crystal; symmetry; system; method; result
AsB4P3; Cm; -; DFT (LDA); electron band mass 0.34 m_0
BaMnWO6; P312; +2% uniaxial strain along [11-20]; PBEsol+U; total magnetic moment per atom 0.33 μ_B/atom